r2SCAN gives Y3Ni2Pd (P4/mmm) a DOS at the Fermi level of 0.64 per eV per atom. r2SCAN predicts that monoclinic BaMgIn11 (C2/m, No. 12) has a DOS at the Fermi level of 0.41 per eV per atom. r2SCAN+rVV10 predicts that monoclinic RbAgHgBr5 (C2/c, No. 15) has a DOS at the Fermi level of 0.24 per eV per atom. r2SCAN+rVV10 gives orthorhombic Ba2Ag3Te4 (Cmce, No. 64) a DOS at the Fermi level of 0.064 per eV per atom. r2SCAN predicts that trigonal TiCrAlC (P-3m1, No. 164) has a DOS at the Fermi level of 0.40 per eV per atom. r2SCAN predicts that orthorhombic Ca5Mg3 (Cmmm, No. 65) has a DOS at the Fermi level of 0.92 per eV per atom. r2SCAN gives Sc8NiIn3 (P63mc) a DOS at the Fermi level of 0.52 per eV per atom. r2SCAN gives rhombohedral ScZrMnNi3 (R3m, No. 160) a DOS at the Fermi level of 0.77 per eV per atom. r2SCAN+rVV10 predicts that Ca2Zn3Bi4 (Cmce) has a DOS at the Fermi level of 0.33 per eV per atom. r2SCAN predicts that orthorhombic Ca2NiB10 (Pbam, No. 55) has a DOS at the Fermi level of 0.063 per eV per atom. r2SCAN predicts that monoclinic Ca6PtAg3 (P21/m, No. 11) has a DOS at the Fermi level of 0.56 per eV per atom. r2SCAN gives TaMoZn4 (F-43m) a DOS at the Fermi level of 0.40 per eV per atom. r2SCAN predicts that hexagonal Sc4AlN3 (P63/mmc, No. 194) has a DOS at the Fermi level of 0.25 per eV per atom. r2SCAN predicts that orthorhombic CaAu2P4 (Fddd, No. 70) has a DOS at the Fermi level of 0.026 per eV per atom. r2SCAN gives cubic HfCoNiGa (F-43m, No. 216) a DOS at the Fermi level of 0.20 per eV per atom. r2SCAN gives orthorhombic SrScAsH2 (Cmcm, No. 63) a DOS at the Fermi level of 0.005 per eV per atom.